LDA on r²SCAN+rVV10 geometries predicts that a free-standing (-111) film of 6 cation layers cut from monoclinic (P21/c) ZrO2 (bare, doped with 2 Lu for Zr and 1 O vacancy per 44 Å² cell, dopants in the outermost cation layer) (remark: the same calculation in r2SCAN+rVV10 missed its lab check) has a segregation energy from the film's middle (negative if favorable) of -0.785 eV per Lu.